Formula & Space group & System & Theory & Remark & Result \\
\hline
hydroxylated wurtzite ZnO(0001), with 5.6 bridging OH per nm² & - & C atom (bonded to H and 2 C, and to Zn of the surface) of intact adsorbed acetylacetone (enol), coverage 0.92 per nm² & r2SCAN on r2SCAN+rVV10 geometries & the slab has an unscreened polarization field; at best metastable, as a reacted form is lower; a bond of the surface opens & Q$_{Bader}$ of C (ground state) -0.18 e; final-state partial charge on C from Bader analysis, including the charge of the core hole -1.19 e; Bader electrons gained by the adsorbate upon core-hole creation (overestimates the charge transfer) 0.33 \\
α-cristobalite SiO2(101) with 4.9 Si-CH3 per nm² & - & surface C atom (bonded to 2 H and Si, and to C of the adsorbate; 0.5 Å below the adsorbate-free surface's top heavy atom) beside reacted CF2 (turned into CHF2 (with H from the slab, on C)), coverage 0.61 per nm² & r2SCAN on r2SCAN+rVV10 geometries & other products may be lower & Q$_{Bader}$ of C (ground state) -0.69 e; final-state partial charge on C from Bader analysis, including the charge of the core hole -1.37 e \\
bare Cu(111) surface & - & C atom (bonded to 2 H, N and C) of intact adsorbed HNEtMe, adsorbate coverage of 1.14 per nm² & r2SCAN on r2SCAN+rVV10 geometries & - & Q$_{Bader}$ of C (ground state) 0.33 e \\
ZrO$_2$(-111) (monoclinic, hydroxylated, bridging OH at 4.5 nm⁻²) & - & C atom (bonded to 2 C and S) of intact adsorbed PhSH, adsorbate coverage of 0.75 per nm² & r2SCAN on r2SCAN+rVV10 geometries & at best metastable, as a reacted form is lower & Q$_{Bader}$ of C (ground state) -0.23 e; final-state partial charge on C from Bader analysis, including the charge of the core hole -1.24 e; Bader electrons gained by the adsorbate upon core-hole creation (overestimates the charge transfer) 0.13 \\
Ir(111)-(2×2) with 0.25 ML of O in fcc sites & - & C atom (bonded to 2 H and 2 C) of intact adsorbed EtCOOH, adsorbate coverage of 0.98 per nm² & r2SCAN on r2SCAN+rVV10 geometries & at best metastable, as a reacted form is lower & Q$_{Bader}$ of C (ground state) 0.07 e \\
pristine Cu$_2$O (111) facet & - & C atom (in C3H7Cl2Si; bonded to 2 H, C and Si) of reacted Si(nPr)Cl3 (split into C3H7Cl2Si (on Cu and O) and Cl (on Cu)), adsorbate coverage of 0.81 per nm² & r2SCAN on r2SCAN+rVV10 geometries & another termination may be more stable; the surface is metastable, as it has a lower form; includes a rearrangement of the slab; other products may be lower & Q$_{Bader}$ of C (ground state) -0.75 e; final-state partial charge on C from Bader analysis, including the charge of the core hole -1.40 e; Bader electrons gained by the adsorbate upon core-hole creation (overestimates the charge transfer) 0.21 \\
4H-SiC & P6$_3$mc, No. 186 & complex formed by the F interstitial and vanadium on the Si site, 4H polytype, +2 charge state, Si site with 4 C neighbors at 1.88–1.89 Å & r²SCAN & - & average Bader charge of 3 C atoms 2.0 Å from the defect center -2.28 e; QTAIM charge of a single C atom 2.4 Å away from the defect centre -1.50 e; QTAIM charge of a single C atom 3.0 Å away from the defect centre -2.52 e; average Bader charge of 2 Si atoms 3.0 Å from the defect center 2.74 e; average Bader charge of 3 Si atoms 3.2 Å from the defect center 2.70 e; average Bader charge of 3 Si atoms 3.3 Å from the defect center 2.75 e \\
bare Mo(110) & - & C atom (in C2H6Al; bonded to 3 H and Al) of the adsorbed product of the step AlHMe2 → AlMe2* + H*, coverage 0.89 per nm² & r2SCAN on r2SCAN+rVV10 geometries & the product may have lower forms & Q$_{Bader}$ of C (ground state) -0.69 e; final-state partial charge on C from Bader analysis, including the charge of the core hole -1.35 e; Bader electrons gained by the adsorbate upon core-hole creation (overestimates the charge transfer) 0.65 \\
Pt(111), with a quarter layer of O in fcc hollows (2×2) & - & C atom (in C9H15Pt; bonded to 3 H and Pt; 4.4 Å above the adsorbate-free surface's top heavy atom; one of 2 alike) of the adsorbed product of the step Pt(MeCp)Me3 → C9H15Pt* + H* (Pt(MeCp)Me3 dissociates at a C-H bond of the ring's methyl), coverage 0.94 per nm² & r2SCAN on r2SCAN+rVV10 geometries & the program warned about the relaxation's electronic state; the product may have lower forms & Q$_{Bader}$ of C (ground state) -0.10 e; spread of the C 1s initial-state shifts across like atoms (highest minus lowest) 0.14 eV \\
aminated monoclinic HfO2(001), with 3.8 bridging NH2 and 3.8 bridging OH per nm² & - & C atom (in C7H5CoO2; bonded to O and Co, and to N of the surface) of reacted CoCp(CO)2 (turned into C7H7CoNO2 (with NH2 from the slab, on Hf)), coverage 0.95 per nm² & r2SCAN on r2SCAN+rVV10 geometries & the surface is metastable, as it has a lower form; other products may be lower; less sure, as electrons probably drifted into a level that the hole pulls down & final-state partial charge on C from Bader analysis, including the charge of the core hole 0.19 e; Bader electrons gained by the adsorbate upon core-hole creation (overestimates the charge transfer) 0.87 \\
clean, distorted cubic TaN(100) surface & - & C atom (bonded to 3 H and C; one of 4 alike) of intact adsorbed SiH2(NEt2)2, adsorbate coverage of 0.65 per nm² & r2SCAN on r2SCAN+rVV10 geometries & the thin slab distorts; the surface is metastable, as it has a lower form; the hole is probably overscreened in this small cell & final-state partial charge on C from Bader analysis, including the charge of the core hole -1.17 e; Bader electrons gained by the adsorbate upon core-hole creation (overestimates the charge transfer) 0.64 \\
pristine GaAs (110) facet & - & C atom (in C4H10Ga; bonded to 2 H, C and Ga; one of 2 alike) of reacted GaEt3 (split into C4H10Ga (on As) and C2H5 (on Ga)), adsorbate coverage of 0.74 per nm² & r2SCAN on r2SCAN+rVV10 geometries & other products may be lower & Q$_{Bader}$ of C (ground state) -0.33 e; final-state partial charge on C from Bader analysis, including the charge of the core hole -1.15 e; Bader electrons gained by the adsorbate upon core-hole creation (overestimates the charge transfer) 0.31; spread of the C 1s initial-state shifts across like atoms (highest minus lowest) 0.30 eV \\
adsorbate-free CoSi$_2$(111) cut to expose an intact Si-Co-Si sandwich layer & - & C atom (in CH3In; bonded to 3 H and In) of reacted InMe3 (split into CH3In (on Co and Si), CH3 (on Co and Si) and CH3 (on Si)), adsorbate coverage of 0.91 per nm² & r2SCAN on r2SCAN+rVV10 geometries & other products may be lower & Q$_{Bader}$ of C (ground state) -0.40 e; final-state partial charge on C from Bader analysis, including the charge of the core hole -1.18 e; Bader electrons gained by the adsorbate upon core-hole creation (overestimates the charge transfer) 0.81 \\
hydroxylated anatase TiO$_2$(001) at a terminal OH coverage of 4.7 nm⁻² & - & C atom (bonded to H, C and N; one of 2 alike) of intact adsorbed 1,3-dimethylimidazol-2-ylidene, adsorbate coverage of 0.78 per nm² & r2SCAN on r2SCAN+rVV10 geometries & the real surface's full reconstruction is left out; at best metastable, as a reacted form is lower & Q$_{Bader}$ of C (ground state) 0.40 e; final-state partial charge on C from Bader analysis, including the charge of the core hole -0.77 e; Bader electrons gained by the adsorbate upon core-hole creation (overestimates the charge transfer) 0.16 \\
m-phase HfO$_2$(001) contacted on both sides by Ti$_3$AlC(001) & - & C atom (bonded to 6 Ti at 2.03 to 2.16 Å; 4.1 Å from the defect's centre; 2.0 Å into the electrode from the electrode's outer plane) at N on C's site (2.1 Å into the electrode from the electrode's outer plane) in a stack & r²SCAN & one small model of the interface; the stack's own moments are left out & topological (Bader) charge of C in the ground state -2.30 e \\
bare Al(111) surface & - & C atom (in C4H10AlO; bonded to H, O and 2 C) of the adsorbed product of the step AlMe2(OiPr) → AlMe(OiPr)* + Me*, adsorbate coverage of 0.91 per nm² & r2SCAN on r2SCAN+rVV10 geometries & the product may have lower forms & Q$_{Bader}$ of C (ground state) 0.51 e; final-state partial charge on C from Bader analysis, including the charge of the core hole -0.61 e; Bader electrons gained by the adsorbate upon core-hole creation (overestimates the charge transfer) 0.77 \\
Si(100)-(2×1) with the dangling bond of every dimer atom saturated by one F & - & C atom (in CF2; bonded to 2 F, and to 2 Si of the surface) of reacted CF2 (inserted into a surface Si-Si bond), adsorbate coverage of 0.85 per nm² & r2SCAN on r2SCAN+rVV10 geometries & other products may be lower & Q$_{Bader}$ of C (ground state) -0.05 e; final-state partial charge on C from Bader analysis, including the charge of the core hole -0.28 e; Bader electrons gained by the adsorbate upon core-hole creation (overestimates the charge transfer) 0.50 \\
beta-Si$_3$N$_4$ (0001) (clean surface) & - & C atom (bonded to 3 H and Si; C-Si 1.85 Å; one of 5 alike) of intact adsorbed SiMe3(NHSiMe3), adsorbate coverage of 0.67 per nm² & r2SCAN on r2SCAN+rVV10 geometries & the surface is metastable, as it has a lower form; at best metastable, as a reacted form is lower & Q$_{Bader}$ of C (ground state) -0.70 e; final-state partial charge on C from Bader analysis, including the charge of the core hole -1.41 e; Bader electrons gained by the adsorbate upon core-hole creation (overestimates the charge transfer) 0.12; spread of the C 1s initial-state shifts across like atoms (highest minus lowest) 0.63 eV \\
alpha-Al2O3 & R-3c & C on Al's site next to Y on Al's site, charge +1, atom: C with 3 O at 1.30 Å and 1 Y at 3.12 Å, part of the defect & r²SCAN & - & QTAIM atomic charge of C in the ground state 2.32 e \\
bare Ru(0001) surface & - & C atom (bonded to H and 2 C, and to Ru of the surface) of intact adsorbed 2,2,6,6-tetramethyl-3,5-heptanedione (enol), adsorbate coverage of 0.63 per nm² & r2SCAN on r2SCAN+rVV10 geometries & - & Q$_{Bader}$ of C (ground state) -0.19 e; final-state partial charge on C from Bader analysis, including the charge of the core hole -1.16 e; Bader electrons gained by the adsorbate upon core-hole creation (overestimates the charge transfer) 0.86 \\
bare Si0.5Ge0.5(100), with buckled dimers (p(2×2)) & - & C atom (in C8H13Pt; bonded to H and 2 C, and to Si of the surface) of reacted Pt(MeCp)Me3 (split into C8H13Pt (on Ge and Si) and CH3 (on Si)), coverage 0.82 per nm² & r2SCAN on r2SCAN+rVV10 geometries & one random arrangement of the alloy; other products may be lower & Q$_{Bader}$ of C (ground state) -0.51 e; final-state partial charge on C from Bader analysis, including the charge of the core hole -1.35 e; Bader electrons gained by the adsorbate upon core-hole creation (overestimates the charge transfer) 0.31 \\
clean diamond(100)-(2×1) surface with symmetric dimers & - & surface C atom (bonded to H and 3 C; 0.1 Å above the adsorbate-free surface's top heavy atom) beside reacted acetic acid (split into C2H3O2 (on C) and H (on C)), adsorbate coverage of 0.99 per nm² & r2SCAN on r2SCAN+rVV10 geometries & other products may be lower & Q$_{Bader}$ of C (ground state) 0.00 e; final-state partial charge on C from Bader analysis, including the charge of the core hole -0.99 e \\
(3NH$_2$ + NH$_3$)/GaN(0001) with one adsorbate on each top-layer Ga & - & C atom (in CHO2, which has no bond to the surface; bonded to H and 2 O) of reacted HCOOH (split into CHO2 (with no bond to the surface) and H (on N)), adsorbate coverage of 0.95 per nm² & r2SCAN on r2SCAN+rVV10 geometries & the slab has an unscreened polarization field; other products may be lower; less sure, as electrons probably drifted into a level that the hole pulls down & final-state partial charge on C from Bader analysis, including the charge of the core hole 0.49 e; Bader electrons gained by the adsorbate upon core-hole creation (overestimates the charge transfer) 0.16 \\